Computed values

compound & system & method & remark & isotropic ²⁹Si hyperfine coupling a [MHz] & axial ²⁹Si hyperfine coupling b (A∥ = a + 2b) [MHz] \\
\hline
Si-I & substitutional selenium impurity neighboring a substitutional indium impurity, charge 0, spin 1/2, about C3v symmetry, nucleus: Si with 3 Si at 2.34 Å and 1 Se at 2.48 Å, with the most spin, mean of 3 alike & HSE06 & probably depends on the cell's size; the isotropic part lacks core polarization & -31.2 & -12.9 \\
zincblende SiC & substitutional aluminum impurity at the silicon site neighboring a substitutional aluminum impurity at the silicon site, 3C polytype, charge -1, spin 1/2, about C2v symmetry, nucleus: Si with 4 C at 1.87 to 1.90 Å, 4.78 Å from the atom with the most spin, mean of 2 alike & DD-PBE0 on HSE06 geometries & the isotropic part lacks core polarization & 3.31 & -1.93 \\